{"formula": "grain boundary diffusion of Cd along the Σ5 (210)[001] symmetric tilt grain boundary in fcc Cu", "xc": "DFT-r2SCAN", "remark": "this method missed its lab check; may depend on the cell's width", "segregation energy from the energetically most favorable site in bulk copper (negative if exothermic) [eV]": -0.85}